First-principles data

Cd on Ga's site next to F on N's site in wurtzite GaN in P63mc (charge 0, spin 1/2, about C1 symmetry, nucleus: Cd with 3 N at 2.15 to 2.18 Å and 1 F at 2.36 Å, part of the defect, 3.13 Å from the atom with the most spin) was studied in HSE (remark: this charge is never the stable one; the isotropic part lacks core polarization), where its Fermi contact coupling constant of ¹¹¹Cd equals -601 MHz and its b(¹¹¹Cd) [A∥ = a + 2b] equals -35.8 MHz.

Cadmium incorporated on the gallium sublattice paired with cadmium incorporated on the gallium sublattice (CdGa–CdGa) in GaP (charge -1, spin 1/2, about C2v symmetry, nucleus: Cd with 4 P at 2.48 to 2.52 Å, part of the defect, 2.52 Å from the atom with the most spin, mean of 2 alike) was studied in HSE (remark: the isotropic part lacks core polarization), where its Fermi contact coupling constant of ¹¹¹Cd equals 135 MHz and its b(¹¹¹Cd) [A∥ = a + 2b] equals -26.7 MHz.